We ran PBEsol on r2SCAN geometries on the mean line of the regular Hf atoms 3 to 5.5 Å from the metal in the monoclinic HfO2(001) in a stack of metal-insulator-metal stack (monoclinic HfO2(001), TaN(001) electrodes) (remark: one small model of the interface; the stack has a lower, rebuilt form; the frozen core made Hf's shifts 21% too large in test molecules) and found that its standard deviation of the site-resolved initial-state Hf 4f XPS shifts is 0.36 eV.
We ran PBEsol on HSE06 geometries on the mean line of the regular Hf atoms inside the amorphous HfO2 in a stack of In-terminated InP(001) capped with HfO2 (remark: one small model of the interface; the frozen core made Hf's shifts 21% too large in test molecules) and found that its standard deviation of the site-resolved initial-state Hf 4f XPS shifts is 0.37 eV.
When the mean line of the regular Hf atoms 3 to 5.5 Å from the metal in the amorphous HfO2 in a stack of amorphous HfO2 film between (111)-oriented platinum electrodes is calculated with PBEsol on r2SCAN geometries (remark: one small model of the interface; the stack has a lower, rebuilt form; the frozen core made Hf's shifts 21% too large in test molecules), the standard deviation of the site-resolved initial-state Hf 4f XPS shifts is 0.17 eV.
When the mean line of the regular Hf atoms 3 to 5.5 Å from the metal in the monoclinic HfO2(001) in a stack of metal-insulator-metal stack (monoclinic HfO2(001), Ti3AlC(001) electrodes) is calculated with PBEsol on r2SCAN geometries (remark: one small model of the interface; the frozen core made Hf's shifts 21% too large in test molecules), the standard deviation of the site-resolved initial-state Hf 4f XPS shifts is 0.20 eV.